DFT results

wurtzite GaN, Ti interstitial, charge +3, spin 1/2, about Cs symmetry, nucleus: Ga with 4 N at 1.93 to 2.10 Å, 6.31 Å from the atom with the most spin
functional: PBEsol on HSE06 geometries
⁶⁹Ga quadrupole coupling constant: 33.8 MHz
atomic spin population (Voronoi partitioning): 0.001 electrons